Calculations on cubic AsRuTa [F-43m, No. 216] (+1.5% biaxial strain parallel to (111)) with DFT (PBEsol) yield an average volume per atom of 17.5 A^3/atom.

With DFT-LDA, we obtain for rhombohedral CaINSr [R-3m, No. 166] a bulk modulus B of 58 GPa.

With DFT (r2SCAN), we obtain for monoclinic As3PSi2Zn2 [C2, No. 5] (remark: without LO-TO splitting) an ω_max(Γ) of 456 cm-1.

Calculations on Ti3GeN2 [P63/mmc] with hybrid DFT (HSE06) (remark: doubtful: it includes the strain energy of another functional's geometry) yield a formation energy of -1.45 eV per atom.

Experimentally, unstrained ZnS (phase not stated) has a thermal conductivity of 27 W/(m K) (grade ZnS(m)). Experimentally, unstrained ZnS (wurtzite, P63mc) has a thermal conductivity of 27 W/(m K) (in the basal plane). Calculations on 4H-ZnS [P63mc] (-2.4% uniaxial strain along [11-20]) with DFT (r2SCAN) yield a softest optical mode frequency at q = 0 (negative if unstable) of 55.67 cm-1, a directionally averaged lattice thermal conductivity κ_L at 300 K of 31.27 W/m-K, a κ_ph(300 K) perpendicular to the c axis of 31.82 W/m-K, a c-axis lattice thermal conductivity at 300 K of 30.18 W/m-K and an isotropic average of the lattice thermal conductivity tensor at 300 K in the absence of isotopic disorder of 34.37 W/m-K.

With TASK, we obtain for tetragonal Br2Cs2I4MnSr [I4/mmm, No. 139] a harmonic average of the effective mass of holes over crystal directions of 0.905 m0 and a maximum site-projected spin moment of 4.544 Bohr magnetons.

With PET-OMAD-S (machine-learned potential), we obtain for orthorhombic tantalum monohydride [Cccm, No. 66] a G_H of 40.20 GPa, an aggregate Young's modulus Y (VRH) of 113.6 GPa, a polycrystalline Poisson's ratio ν (Hill average) of 0.413, a polycrystalline longitudinal sound velocity of 4.246 km/s, a polycrystalline shear wave velocity of 1.632 km/s and a Debye temperature Θ_D from the average sound velocity of 255.7 K.

With PET-OMat-S (machine-learned potential), we obtain for cubic MoZn4Zr [F-43m, No. 216] (-0.5% biaxial strain parallel to (111)) a softest optical mode frequency at q = 0 (negative if unstable) of 80.04 cm-1.